First-principles data

Formula, Space group, Method, Result
AgLa2F8, "C2/m, No. 12", HSE06, calculated band-gap energy 3.06 eV
Au3PdBa4, "Pmm2, No. 25", r2SCAN, n(Ba 5p) per atom summed over filled states 6.0; occupied Ba 5p band center relative to the Fermi level -14.25 eV; n(Pd 4d) per atom summed over filled states 9.7; occupied Pd 4d band center relative to the Fermi level -2.46 eV; n(Au 5d) per atom summed over filled states 9.8; occupied Au 5d band center relative to the Fermi level -4.67 eV
In3CsF10, "Pmma, No. 51", r2SCAN, Pugh's ductility index (B/G) 1.55; speed of longitudinal sound waves 4.19 km/s; transverse acoustic velocity 2.47 km/s; average sound speed v_avg 2.73 km/s; Debye temperature TD 327 K; theoretical minimum κL 0.82 W/mK
PtPd5Ca8, "I-4, No. 82", r2SCAN, E_form -0.63 eV atom⁻¹